Computed values

1. SrZn2Al5 (space group Immm), Cd substituting for Al (7-fold site), 1 in 20: DFT-PBEsol ΔE_sub -0.05 eV
2. tetragonal W2Ir9Pd (space group #123): DFT-PBEsol electronic density of states near the Fermi level (within about 0.4 eV) 0.673 states/eV per atom
3. hexagonal Zr4InSiC2 (space group #187), neutral carbon interstitial (C_i), 32-atom cell, chemical potentials of the pure elements: DFT-PBEsol E_form 0.52 eV
4. monoclinic Ac2CoSnO6 (space group #12), aluminum substitutional on cobalt (Al_Co), 1 out of 4: r²SCAN+rVV10 (remark: not the ground state) total spin moment m_s of the cell 8 μB, maximum site-projected spin moment 2.423 μB
5. monoclinic Zr2Pt2Ga (space group #15), (100) face, 4.4 Å thick film: DFT (LDA) (remark: doubtful: it includes the strain energy of another functional's geometry) surface energy σ 2.21 J/m²
6. rock-salt zinc oxide, sodium substitutional on zinc (Na_Zn), 1 out of 27: r²SCAN+rVV10 (remark: doubtful) total spin moment m_s of the cell 0.321 μB, maximum site-projected spin moment 0.013 μB
7. Ag2HgSiSe3Te (space group Cm), Sb substituting for Se (site 2 of 2), 1 in 12: hybrid DFT (HSE06) calculated max. energy gap near E_F 0.217 eV, calculated E_gap (HOMO-LUMO) 0.000 eV
8. orthorhombic Mg4Sn3 (space group #71), neutral tin interstitial (Sn_i), calculated in a cell of 35 atoms: r²SCAN+rVV10 electronic density of states near the Fermi level (within about 0.4 eV) 0.345 states/eV per atom
9. monoclinic In2Ga2S3Se3 (space group #5), (100) face, 19.0 Å thick film: hybrid DFT (HSE06) IP 6.30 eV
10. tetragonal CeCuOTe (space group #129): DFT-PBEsol V/N 18.7 Å^3/atom
11. trigonal Ti2AgCu3 (space group #156), (11-20) face, 6.7 Å thick film: vdW-DF2 WF 4.37 eV
12. Mg3Ir2Ag, (110) thin film, around 11 Å in thickness, indices relative to the ordered structure's axes, outermost Ag exchanged for Pd: hybrid DFT (HSE06) WF 4.25 eV